DFT results

When the (0001) surface of Zr12Au4C9Bi6 [P-31m] is calculated with r²SCAN, the adsorption energy E_ads of F at the r2SCAN level is 0.81 eV.
We ran r²SCAN on trigonal Zr11C10O2 (0001) [P-3m1] (slab: large) and found that its adsorption energy E_ads of F at the r2SCAN level is 0.57 eV.